Simulation summary

beta-Si3N4 (P63/m), started as P63
functional: MS2
relative energy E_rel (reference: P63/m structure): 0.00 meV/atom

β-Ge3N4 (P63/m), started as P63
functional: DFT-LDA
relative energy E_rel (reference: P63/m structure): 0.00 meV/atom